First-principles data

formula, space group, case, method, theoretical smallest direct gap [eV]
InGa2AlO6 (indium gallium aluminum oxide), R3, +1.5% biaxial strain in the (0001) plane, HSE06@PBE, 3.863
Ga2AlAs3 (gallium aluminum arsenide), P3m1, +2% uniaxial strain along [11-20], GW (G0W0 from PBE), 1.009